Computed values

gaseous SnH2(py) (name: dihydrido(pyridine)tin) was studied in ωB97X-D3(BJ), where its Hirshfeld charge on the Sn atom equals 0.04 e, its Hirshfeld charge on each lone H on the central Sn equals -0.16 e and its Hirshfeld charge on the pyridine ligand equals 0.28 e.
Within ωB97X-D3(BJ), gaseous SnMe(OMe)⁺ (doublet, cation of: methoxo(methyl)tin) is found to have a Hirshfeld charge on the Sn atom of 0.88 e, a Hirshfeld charge on the methyl ligand of 0.17 e, a Hirshfeld charge on the methoxo ligand of -0.05 e, a Hirshfeld spin population on the Sn atom of 0.48, a Hirshfeld spin population on the methyl ligand of 0.37 and a Hirshfeld spin population on the methoxo ligand of 0.15.
Within ωB97X-D3(BJ), gaseous SnF4(AsH3)⁻ (doublet, in loosely held pieces, anion of: (arsine)tetrafluorotin) is found to have a Hirshfeld charge on the Sn atom of 0.49 e, a least positive Hirshfeld charge on one F atom of -0.38 e, a most positive Hirshfeld charge on one F atom of -0.35 e, a Hirshfeld spin population on the Sn atom of 0.60, a lowest Hirshfeld spin population on one F atom of 0.05 and a highest Hirshfeld spin population on one F atom of 0.15.
Within ωB97X-D3(BJ), gaseous SnH2(iPr)⁻ (singlet, anion of: dihydrido(isopropyl)tin) is found to have a Hirshfeld charge on the Sn atom of -0.24 e, a Hirshfeld charge on each lone H on the central Sn of -0.19 e and a Hirshfeld charge on the isopropyl ligand of -0.37 e.
Within ωB97X-D3(BJ), gaseous Sn(allyl)Cl3 (name: (allyl)trichlorotin) is found to have a Hirshfeld charge on the Sn atom of 0.56 e, a Hirshfeld charge on the allyl ligand of -0.01 e and a Hirshfeld charge on each Cl atom of -0.18 e.
gaseous SnFCl⁻ (doublet, anion of: chlorofluorotin) was studied in ωB97X-D3(BJ), where its Hirshfeld charge on the Sn atom equals -0.15 e, its Hirshfeld charge on the F atom equals -0.41 e, its Hirshfeld charge on the Cl atom equals -0.44 e, its Hirshfeld spin population on the Sn atom equals 0.91, its Hirshfeld spin population on the F atom equals 0.04 and its Hirshfeld spin population on the Cl atom equals 0.05.
gaseous SnFBr3⁻ (doublet, anion of: tribromofluorotin) was studied in ωB97X-D3(BJ), where its Hirshfeld charge on the Sn atom equals 0.34 e, its Hirshfeld charge on the F atom equals -0.34 e, its Hirshfeld charge on each Br atom equals -0.33 e, its Hirshfeld spin population on the Sn atom equals 0.35, its Hirshfeld spin population on the F atom equals 0.02 and its Hirshfeld spin population on each Br atom equals 0.21.
Within ωB97X-D3(BJ), gaseous Sn(NEtMe)3 (name: tris(ethylmethylamido)tin) is found to have a Hirshfeld charge on the Sn atom of 0.43 e, a Hirshfeld charge on each ethylmethylamido ligand of -0.14 e, a Hirshfeld spin population on the Sn atom of 0.46 and a Hirshfeld spin population on each ethylmethylamido ligand of 0.19.
gaseous SnH⁻ (triplet, anion of: tin monohydride) was studied in ωB97X-D3(BJ), where its Hirshfeld charge on the Sn atom equals -0.79 e, its Hirshfeld charge on the H atom equals -0.21 e, its Hirshfeld spin population on the Sn atom equals 1.95 and its Hirshfeld spin population on the H atom equals 0.05.
Within ωB97X-D3(BJ), gaseous Sn(NMe2)⁺ (singlet, cation of: (dimethylamido)tin) is found to have a Hirshfeld charge on the Sn atom of 0.88 e and a Hirshfeld charge on the dimethylamido ligand of 0.11 e.
gaseous SnHEt2⁻ (singlet, anion of: diethylhydridotin) was studied in ωB97X-D3(BJ), where its Hirshfeld charge on the Sn atom equals -0.14 e, its Hirshfeld charge on the lone H on the central Sn equals -0.19 e and its Hirshfeld charge on each ethyl ligand equals -0.33 e.
gaseous SnCl(NH2)⁻ (doublet, anion of: amidochlorotin) was studied in ωB97X-D3(BJ), where its Hirshfeld charge on the Sn atom equals -0.18 e, its Hirshfeld charge on the Cl atom equals -0.48 e, its Hirshfeld charge on the amido ligand equals -0.34 e, its Hirshfeld spin population on the Sn atom equals 0.90, its Hirshfeld spin population on the Cl atom equals 0.05 and its Hirshfeld spin population on the amido ligand equals 0.05.
Within ωB97X-D3(BJ), gaseous SnH3F⁻ (doublet, anion of: fluorotrihydridotin) is found to have a Hirshfeld charge on the Sn atom of -0.03 e, a least positive Hirshfeld charge on one H atom of -0.20 e, a most positive Hirshfeld charge on one H atom of -0.16 e, a Hirshfeld charge on the F atom of -0.46 e, a Hirshfeld spin population on the Sn atom of 0.66 and a lowest Hirshfeld spin population on one H atom of 0.02.
gaseous Sn(NH2)3⁺ (singlet, cation of: triamidotin) was studied in ωB97X-D3(BJ) (remark: a structure keeps a stray imaginary mode), where its Hirshfeld charge on the Sn atom equals 0.96 e and its Hirshfeld charge on each amido ligand equals 0.01 e.
Within ωB97X-D3(BJ), gaseous SnCl2I (name: dichloroiodotin) is found to have a Hirshfeld charge on the Sn atom of 0.43 e, a Hirshfeld charge on each Cl atom of -0.19 e, a Hirshfeld charge on the I atom of -0.06 e, a Hirshfeld spin population on the Sn atom of 0.53, a Hirshfeld spin population on each Cl atom of 0.12 and a Hirshfeld spin population on the I atom of 0.23.
Within ωB97X-D3(BJ), gaseous SnS (name: tin monosulfide) is found to have a Hirshfeld charge on the Sn atom of 0.37 e and a Hirshfeld charge on the S atom of -0.37 e.
gaseous SnCl2Br⁺ (singlet, cation of: bromodichlorotin) was studied in ωB97X-D3(BJ), where its Hirshfeld charge on the Sn atom equals 0.82 e, its Hirshfeld charge on each Cl atom equals 0.03 e and its Hirshfeld charge on the Br atom equals 0.13 e.
gaseous SnMe3(OPh)⁺ (doublet, cation of: trimethyl(phenoxo)tin) was studied in ωB97X-D3(BJ), where its Hirshfeld charge on the Sn atom equals 0.65 e, its least positive Hirshfeld charge on one methyl ligand equals -0.04 e, its most positive Hirshfeld charge on one methyl ligand equals -0.02 e, its Hirshfeld charge on the phenoxo ligand equals 0.44 e, its Hirshfeld spin population on the Sn atom equals 0.01 and its Hirshfeld spin population on each methyl ligand equals 0.
gaseous Sn(hmds)⁺ (singlet, cation of: (bis(trimethylsilyl)amido)tin) was studied in ωB97X-D3(BJ), where its Hirshfeld charge on the Sn atom equals 0.74 e and its Hirshfeld charge on the bis(trimethylsilyl)amido ligand equals 0.26 e.
gaseous Sn(vinyl)3 (name: trivinyltin) was studied in ωB97X-D3(BJ), where its Hirshfeld charge on the Sn atom equals 0.37 e, its Hirshfeld charge on each vinyl ligand equals -0.12 e, its Hirshfeld spin population on the Sn atom equals 0.71 and its Hirshfeld spin population on each vinyl ligand equals 0.10.
Within ωB97X-D3(BJ), gaseous SnH2(PH3)⁺ (doublet, cation of: dihydrido(phosphine)tin) is found to have a Hirshfeld charge on the Sn atom of 0.52 e, a Hirshfeld charge on each lone H on the central Sn of -0.02 e, a Hirshfeld charge on the phosphine ligand of 0.52 e, a Hirshfeld spin population on the Sn atom of 0.76, a Hirshfeld spin population on each lone H on the central Sn of 0.08 and a Hirshfeld spin population on the phosphine ligand of 0.09.
Within ωB97X-D3(BJ), gaseous SnMe3Cl⁻ (doublet, anion of: chlorotrimethyltin) is found to have a Hirshfeld charge on the Sn atom of 0.27 e, a least positive Hirshfeld charge on one methyl ligand of -0.27 e, a most positive Hirshfeld charge on one methyl ligand of -0.23 e, a Hirshfeld charge on the Cl atom of -0.52 e, a Hirshfeld spin population on the Sn atom of 0.57 and a lowest Hirshfeld spin population on one methyl ligand of 0.04.
gaseous SnCl3(OH)⁻ (doublet, anion of: trichloro(hydroxo)tin) was studied in ωB97X-D3(BJ), where its Hirshfeld charge on the Sn atom equals 0.37 e, its least positive Hirshfeld charge on one Cl atom equals -0.40 e, its most positive Hirshfeld charge on one Cl atom equals -0.32 e, its Hirshfeld charge on the hydroxo ligand equals -0.29 e, its Hirshfeld spin population on the Sn atom equals 0.47 and its lowest Hirshfeld spin population on one Cl atom equals 0.09.
gaseous SnF2(NH2)2⁻ (doublet, anion of: diamidodifluorotin) was studied in ωB97X-D3(BJ), where its Hirshfeld charge on the Sn atom equals 0.36 e, its Hirshfeld charge on each F atom equals -0.42 e, its Hirshfeld charge on each amido ligand equals -0.25 e, its Hirshfeld spin population on the Sn atom equals 0.62, its Hirshfeld spin population on each F atom equals 0.08 and its Hirshfeld spin population on each amido ligand equals 0.11.
Within ωB97X-D3(BJ), gaseous SnCl(OEt) (name: chloro(ethoxo)tin) is found to have a Hirshfeld charge on the Sn atom of 0.51 e, a Hirshfeld charge on the Cl atom of -0.26 e and a Hirshfeld charge on the ethoxo ligand of -0.26 e.
Within ωB97X-D3(BJ), gaseous SnMe3(CH2Ph)⁺ (doublet, cation of: (benzyl)trimethyltin) is found to have a Hirshfeld charge on the Sn atom of 0.61 e, a least positive Hirshfeld charge on one methyl ligand of -0.04 e, a most positive Hirshfeld charge on one methyl ligand of -0.02 e, a Hirshfeld charge on the benzyl ligand of 0.49 e, a Hirshfeld spin population on the Sn atom of 0.11 and a lowest Hirshfeld spin population on one methyl ligand of 0.01.
gaseous SnMe3(SiMe3)⁻ (doublet, anion of: trimethyl(trimethylsilyl)tin) was studied in ωB97X-D3(BJ) (remark: the ion is at best metastable), where its Hirshfeld charge on the Sn atom equals 0.16 e, its least positive Hirshfeld charge on one methyl ligand equals -0.31 e, its most positive Hirshfeld charge on one methyl ligand equals -0.25 e, its Hirshfeld charge on the trimethylsilyl ligand equals -0.34 e, its Hirshfeld spin population on the Sn atom equals 0.40 and its lowest Hirshfeld spin population on one methyl ligand equals 0.01.
Within ωB97X-D3(BJ), gaseous Sn(SH)3 (name: tris(sulfanyl)tin) is found to have a Hirshfeld charge on the Sn atom of 0.34 e, a Hirshfeld charge on each sulfanyl ligand of -0.11 e, a Hirshfeld spin population on the Sn atom of 0.52 and a Hirshfeld spin population on each sulfanyl ligand of 0.16.
gaseous SnMe3(NSi2H6)⁻ (doublet, anion of: (disilylamido)trimethyltin) was studied in ωB97X-D3(BJ) (remark: the ion is at best metastable), where its Hirshfeld charge on the Sn atom equals 0.35 e, its least positive Hirshfeld charge on one methyl ligand equals -0.27 e, its most positive Hirshfeld charge on one methyl ligand equals -0.22 e, its Hirshfeld charge on the disilylamido ligand equals -0.65 e, its Hirshfeld spin population on the Sn atom equals 0.51 and its lowest Hirshfeld spin population on one methyl ligand equals 0.03.
Within ωB97X-D3(BJ), gaseous SnF4(OMe2)⁺ (doublet, in loosely held pieces, cation of: (dimethyl ether)tetrafluorotin) is found to have a Hirshfeld charge on the Sn atom of 1.01 e, a least positive Hirshfeld charge on one F atom of -0.24 e, a most positive Hirshfeld charge on one F atom of -0.21 e, a Hirshfeld spin population on the Sn atom of 0.00 and a Hirshfeld spin population on each F atom of 0.00.
gaseous SnCl3(NEt2)⁻ (doublet, anion of: trichloro(diethylamido)tin) was studied in ωB97X-D3(BJ), where its Hirshfeld charge on the Sn atom equals 0.39 e, its least positive Hirshfeld charge on one Cl atom equals -0.37 e, its most positive Hirshfeld charge on one Cl atom equals -0.30 e, its Hirshfeld charge on the diethylamido ligand equals -0.35 e, its Hirshfeld spin population on the Sn atom equals 0.45 and its lowest Hirshfeld spin population on one Cl atom equals 0.07.
gaseous SnF(OH)2⁺ (singlet, cation of: fluorodihydroxotin) was studied in ωB97X-D3(BJ), where its Hirshfeld charge on the Sn atom equals 1.22 e, its Hirshfeld charge on the F atom equals -0.19 e and its Hirshfeld charge on each hydroxo ligand equals -0.02 e.